Calculated properties

Within PET-OMat-S+D3(BJ) (machine-learned potential), In1 N3 Sc2 (C2/m) (C2/m ordering, 50% unlike pairs) is found to have an energy relative to the C2/m order with 44% unlike pairs of 6.350 meV/atom.